| Compound | Symmetry | Method | Result |
|---|---|---|---|
| Cu₈Y₆P₈O₃ | C222, No. 21 | HSE | calculated energy gap 0.00 eV |
| TiNa₂Cs₂Te₄ | C222, No. 21 | HSE | calculated energy gap 2.07 eV |
| PbLi₂I₄ | C2/m, No. 12 | r²SCAN+rVV10 | ΔE(VB1–VB2) 0.36 eV |
| zinc tetraphosphide | P2₁/c, No. 14 | r²SCAN | ΔE(VB1–VB2) 0.42 eV |